In$_{2}$NP (Pmc2$_{1}$), uniaxial strain ε = +2% along [100] by DFT (PBEsol) (remark: without LO-TO splitting) -> ω$_{max}$(Γ) 511 cm⁻¹